| compound | theory | remark | result |
|---|---|---|---|
| non-crystalline Ta₀.₅₁Al₀.₂₆Ge₀.₂₃O₂.₁₂ | r²SCAN+rVV10 | a learned potential made the glass | average BEC of Al 3.15 e; average BEC of Ge 3.67 e; average BEC of O -2.13 e; average BEC of Ta 5.61 e |
| non-crystalline Si₀.₅₈Ca₀.₃₃Zr₀.₀₉O₁.₆₇ | r²SCAN+rVV10 | a learned potential made the glass | average BEC of Ca 2.39 e; average BEC of O -1.83 e; average BEC of Si 3.17 e; average BEC of Zr 4.49 e |
| non-crystalline aluminum oxynitride (AlO₀.₆₄₄N₀.₅₇₁) | r²SCAN+rVV10 | a learned potential made the glass | average BEC of Al 2.67 e; average BEC of N -2.34 e; average BEC of O -2.06 e |
| non-crystalline ZnSnInOx (Zn:Sn:In = 63:22:15) | r²SCAN+rVV10 | a learned potential made the glass | average BEC of In 3.20 e; average BEC of O -2.08 e; average BEC of Sn 3.92 e; average BEC of Zn 2.14 e |
| amorphous Hf67Si27Al6 oxide | r²SCAN+rVV10 | a learned potential made the glass | average BEC of Al 2.99 e; average BEC of Hf 4.84 e; average BEC of O -2.22 e; average BEC of Si 3.49 e |
| non-crystalline hafnium silicon oxynitride (Hf₀.₅₄Si₀.₄₆O₀.₈N₀.₈) | r²SCAN+rVV10 | a learned potential made the glass | average BEC of Hf 4.69 e; average BEC of N -2.79 e; average BEC of O -2.35 e; average BEC of Si 3.46 e |
| non-crystalline silicon aluminum oxynitride (Si₀.₇Al₀.₃O₁.₄₆₃N₀.₂₅₈) | r²SCAN+rVV10 | a learned potential made the glass | average BEC of Al 2.71 e; average BEC of N -2.03 e; average BEC of O -1.73 e; average BEC of Si 3.20 e |
| non-crystalline SnGaInOx (Sn:Ga:In = 38:32:30) | r²SCAN+rVV10 | a learned potential made the glass | average BEC of Ga 3.03 e; average BEC of In 3.33 e; average BEC of O -2.07 e; average BEC of Sn 4.03 e |